Simulation summary

According to AM05, Bi2Pb7 (No. 162) has a density of states N(E) averaged over approximately EF ± 0.2 eV of 0.614 states/eV per atom.